DFT results

Pd2RhSe6 (P-31m)
functional: r2SCAN
share of Se p in the states at the Fermi level: 74 %